RPBE//rev-vdW-DF2 gives the reaction MoCp2Cl2* + Al* → MoCp2Cl* + AlCl* on Mo(110) precovered with 14.3 Al per nm² (lateral cell area: 1.75 nm²) (remark: the barrier may be too high, as the path starts above the reactants' lowest state; a lower path, on which other bonds change too, may exist; it binds differently on the clean surface; the clean surface's cell may differ in width) a coverage-induced shift of the transition-state energy from its clean-surface value, both relative to the gas phase of 1.76 eV.
rev-vdW-DF2 predicts that the reaction Rh(acac)(cod)* → Rh(CH3C(O)CHC(CH2)O)(cod)* + H* on Rh(111) precovered with 15.9 Zn per nm² (1.57 nm² cell, acac: acetylacetonate, cod: 1,5-cyclooctadiene) (remark: this method missed its lab check on clean surfaces' barriers; it binds differently on the clean surface) has a coverage-induced shift of the transition-state energy from its clean-surface value, both relative to the gas phase of 2.79 eV.
rev-vdW-DF2 predicts that H2O* → OH* + H* on Ru(10-15) precovered with 1.2 dmbd nm⁻² (1.69 nm² cell, dmbd: 2,3-dimethylbutadiene) (remark: this method missed its lab check on clean surfaces' barriers; the clean surface's cell may differ in width) has a coverage-induced shift of the transition-state energy from its clean-surface value, both relative to the gas phase of 0.00 eV.